Simulation summary

Q: What does HSE06 give for Ta on As's site in As2Se3 (C2/m) (on the 4i site with 6 Se neighbours at a mean 2.68 Å) (remark: this charge state isn't settled)?
A: The shortest Ta–Se bond length, q = +2 is 2.42 Å, the off-center distance of the Ta dopant, charge state +2 is 0.02 Å, the shortest Ta–As bond length, q = -2 is 2.57 Å and the off-center distance of the Ta dopant, charge state -2 is 0.60 Å.